| Crystal | Symmetry | Case | observed | Theory | Remark | Theoretical band gap [eV] |
|---|---|---|---|---|---|---|
| WPtSe4 | P2/m | at 0.5 GPa | - | rVV10 | - | 0.00 |
| SnZnHgSe2S2 | C2, monoclinic | - | - | HSE06@PBE | - | 1.75 |
| Ge2Si5C | Pm, monoclinic | - | - | SCAN | - | 0.00 |
| Pd5Ni4Co | P-6m2, hexagonal | using the CoNi4Cu5 cell parameters | - | DFT-PBE | - | 0.00 |
| MnMgAs2 | R3m, rhombohedral | using the MgIrAs2 cell parameters | - | DFT-PBE | - | 0.00 |
| Cd4S3Te | P3m1, trigonal | - | - | DFT-PBEsol | - | 0.00 |
| Co2YSi2 | I4/mmm, tetragonal | - | - | DFT-PBEsol | - | 0.00 |
| PbCd2SSe2 | I-4m2, tetragonal | using the Cd2HgSSe2 cell parameters | - | PBE0 | - | 2.36 |
| Ti2CS2 | I4/mmm, tetragonal | under biaxial strain of -1% in the (001) plane | - | optB88-vdW | - | 0.00 |
| Bi2Te | P4/nmm, tetragonal | at 1.5 GPa | - | DFT (LDA) | - | 0.00 |
| In2Cu2SSe3 | C2, monoclinic | - | CuInS0.5Se1.5 (alloy, I-42d): band gap = 1.0 eV (film, spray pyrolysis) | PBE+D3(BJ) | doubtful: the gap is so narrow that the bands may be crossed or inverted | 0.03 |
| Cr5B2Si | I4/mcm, tetragonal | - | - | DFT-r2SCAN | - | 0.00 |